BaCdSn2Se4 in C2/m, No. 12, fixed PbCdSn2Se4 cell
functional: PET-OMat-S (machine-learned potential)
lowest zone-centre optic mode frequency (negative when imaginary): 54.56 cm⁻¹

HfPtCuIn in F-43m, No. 216
functional: LDA
lowest zone-centre optic mode frequency (negative when imaginary): 98.10 cm⁻¹